quartz (silica) (P3<sub>2</sub>21, #154), carbon atom occupying an oxygen lattice site paired with a phosphorus atom occupying a silicon lattice site, charge 0, spin 1/2, about C1 symmetry, nucleus: O with 1 P at 1.58 Å and 1 Si at 1.65 Å, 2.64 Å from the atom with the most spin by HSE → ¹⁷O A-tensor eigenvalue of smallest magnitude -1.27 MHz, ¹⁷O A-tensor eigenvalue of intermediate magnitude -1.96 MHz, principal component of A(¹⁷O) with the largest absolute value -18.2 MHz, core-polarization contribution to the ¹⁷O isotropic hyperfine coupling constant 3.97 MHz